First-principles data

| Formula | Case | Method | Voronoi atomic spin population ρ [electrons] |
|---|---|---|---|
| baddeleyite-type HfO$_2$ | aluminum at the hafnium position next to niobium at the hafnium position, charge -1, spin 1/2, about C1 symmetry, nucleus: Hf with 7 O at 2.03 to 2.25 Å, 3.38 Å from the atom with the most spin | DD-PBE0 on HSE06 geometries | 0.005 |